1. LiF(100), ligand transfer F* + BF2Cl → Cl* + BF3, which hands Cl to a top Li atom (originally bonded to 5 F), simulation cell with a 1.18 nm² cross-section parallel to the surface: rev-vdW-DF2//r2SCAN+rVV10 (remark: not checked against measurements) pre-reaction adsorption energy, negative for a bound state -0.75 eV, ΔE from separated reactants to adsorbed products, prior to desorption 0.51 eV, reaction energy with the surface in its lowest-energy configuration found, separated reactants to separated products -0.23 eV
2. clean AlSb(110), reaction Al(CH3)3(g) → Al(CH3)2* + CH3* (dissociative adsorption; Al(CH3)2 goes to the Sb atom and CH3 to the Al atom) at two bonded surface atoms (bare Al and bare Sb), 1.61 nm² cell: transition-state theory on rev-vdW-DF2//r2SCAN+rVV10 (remark: r2SCAN+rVV10 missed its lab check on barriers) log10 of the reaction rate per free site in s⁻¹ from the gas at 1 Torr and 700 °C 4.2
3. reaction Hf(N(CH3)2)2(NH2)(Cp)* + H* → Hf(N(CH3)2)(NH2)(Cp)* + HN(CH3)2* on Hf/N-terminated HfN(100): harmonic transition-state theory on optB88-vdW//rev-vdW-DF2 (remark: the same calculation in rev-vdW-DF2 missed its lab check on barriers; a much lower path may exist) log10 of the forward rate coefficient in s⁻¹ per surface site at 200 °C, for unit coverages of the reactants -9.3, log10 of the forward rate coefficient in s⁻¹ per surface site at 300 °C, for unit coverages of the reactants -5.2, log10 of the forward rate coefficient in s⁻¹ per surface site at 400 °C, for unit coverages of the reactants -2.4, common logarithm of the rate constant of the back reaction in s⁻¹ per site, at 300 °C and unit coverages -2.3
4. ScAl [Pm-3m, No. 221], Be_{Sc} defect, rich limits from the elemental reference phases or the onset of spontaneous vacancy formation, neglecting secondary compound phases: optB86b-vdW on r2SCAN geometries (remark: not checked against measurements; may not be converged with the cell's size) solution energy of Be under Sc-rich conditions, relative to bulk Be 1.65 eV, solution energy of Be under Al-rich conditions, relative to bulk Be 0.70 eV
5. initially bare α-quartz SiO2(0001), closed by siloxane bridges, after replacing 1.4 O per nm² by 2 Cl each, reaction O(surface) + Cl2(g) → 2 Cl(surface) + 1/2 O2(g), 1.44 nm² cell: rev-vdW-DF2//r2SCAN+rVV10 (remark: not checked against measurements; a rebuilt layer, which a real surface needn't reach) mean energy change of the reaction on going from zero to this coverage 0.65 eV
6. polar o-HfO2 co-doped on the cation sublattice with Sc (6.25%) and V (6.25%), no applied stress, random alloy modelled by one Hf28Sc2V2O64 SQS, single-domain, axis convention: 1 the longest axis, 3 parallel to P on the fluorite-referenced branch: HSE (remark: not checked against measurements) C11 247 GPa, C22 377 GPa, C33 382 GPa, C23 122 GPa, C13 66 GPa, C12 97 GPa
7. the reaction SiCH3* → CH3* + Si* on Si-terminated NiSi2(111) precovered with 5.2 CH3 per nm², 1.15 nm² cell: RPBE//rev-vdW-DF2 forward barrier Ea,fwd, referenced to the adsorbed reactant 1.15 eV, transition-state energy relative to the separately adsorbed products 1.14 eV, coverage-induced shift of the transition-state energy from its clean-surface value, both relative to the gas phase 0.44 eV
8. a-InGaZnO (In:Ga:Zn = 1:4:1), O atom (bonded to 2 In and 2 Ga; 2.99 Å from the defect) at an O vacancy holding one H (charge -1; as H on metal; the missing O was bonded to 2 Ga and 1 Zn; nearest metals Ga at 1.5 Å, Ga at 1.5 Å, Zn at 2.1 Å, Zn at 3.5 Å and Zn at 3.6 Å): LAK on r2SCAN geometries (remark: such values missed their lab check; a learned potential made the glass; metals trap two of the electrons, and in HSE06 such forms are almost never as stable as charge +1; the sign means little, as η is near 1) electric quadrupole coupling constant C_Q of the O-17 nucleus 4.11 MHz
9. near-interface O vacancy in polar-face SiO2/4H-SiC interface model 4, 5.1 Å into the amorphous SiO2 from interface 1, the Si face, (0001), of 4H-SiC against SiO2, total charge 0, reaction: Si-Si + a free H atom → Si• + H-Si, or a bridge of H: RPBE (remark: one path at one site in one model; may include a change elsewhere in the stack; the start is hardly a minimum; not checked against measurements) forward barrier height 0.06 eV, total-energy change from initial to final state -2.20 eV
10. monoclinic hafnium oxide, S_{O}–S_{O} pair, charge-state-specific ground-state geometry: HSE (remark: not checked against measurements) trace of the relaxation volume tensor for q = +2, EF at the VBM 9.2 Å3, charge-state +2 relaxation volume, Fermi level pinned to the conduction band edge 9.3 Å3, linear strain dependence of the formation energy under in-plane biaxial tension on (001), defect charge +2, Fermi level pinned at the valence band edge -396 meV/%, formation energy change per unit tensile strain under [100] uniaxial stress, q = +2, EF at the valence band maximum -11 meV/%
11. NbSi2 (niobium disilicide) [P6_222, No. 180], V_{Nb}–B_{i} pair, in a hole beside the vacant site: RPBE + defect scattering theory (remark: not checked against measurements) average residual resistivity per at.% over crystal directions, dilute limit 78.7 μΩ cm per at.%
12. normal spinel magnesium aluminate, Au_{Mg} defect: DD-RSH-CAM (remark: spin-orbit coupling matters here, and is left out; less sure for a partly filled d or f shell; the host's gap may be too wide; this method missed its lab check) trap level Et − Ev (+/2+) 2.41 eV, trap depth Ec − Et (+/2+) 6.82 eV, trap level Et − Ev (0/+) 2.94 eV, trap depth Ec − Et (0/+) 6.29 eV, trap level Et − Ev (-/0) 4.43 eV, trap depth Ec − Et (-/0) 4.80 eV